DFT results

| Formula | Space group | Case | Method | Remark | Result |
|---|---|---|---|---|---|
| BaTbMn2O5 | P4/mmm | - | DFT-r2SCAN | - | density 6.96 g/cm³; energy above competing phases -48 meV/atom; states at Fermi level 0.08 per eV per atom |
| Be2B3P7O24 | P2/c | - | r2SCAN+rVV10 | without LO-TO splitting | highest zone-center phonon 1369 cm⁻¹ |
| NaMo6S8 | #148 | - | DFT-r2SCAN | - | width of the hyperbolic range of photon energy 0.00 eV; chroma C* 5; lightness L* 68; redness a* 4; yellowness b* -3; least plasma energy over polarisations 1.69 eV |
| KNaNb2O6 | #146 | - | r2SCAN+rVV10 | without LO-TO splitting | highest zone-center phonon 926 cm⁻¹ |
| YPd2Be2 | #123 | - | DFT-PBEsol | - | magnetic moment 0.0 μB per atom |
| LuSbO4 | #13 | - | DFT-r2SCAN | without LO-TO splitting | highest zone-center phonon 753 cm⁻¹ |
| Mg6PdGa2 | P-62m | wavelength: 300, thickness: 10 | DFT-PBEsol | - | yellowness b* 1; chroma C* 1; share of sunlight that a flat surface absorbs 22 %; transmittance of daylight through a film 10 nm thick 17 %; width of the hyperbolic range of photon energy 0.00 eV; contrast of the reflectance between polarisations at 300 nm 1 points |
| LaCu4PO | #147 | - | r2SCAN+rVV10 | - | volume 15 Å³ per atom |